compound & space group & theory & minimum waveguide pitch (two guides, λ = 532 nm) [nm] \\
\hline
rhombohedral gallium molybdenum nitride (Ga₂MoN₄) & R3̄, no. 148 & MPB, on r2SCAN with the gap of HSE06 & 576 \\